Simulation summary

formula; space group; functional; bulk modulus [GPa]
HgZn3Se3Te; R3m; Stillinger-Weber (force field); 66
LiAgPb2Te2F2; P-4m2; PET-MAD-S 1.6 (machine-learned potential); 47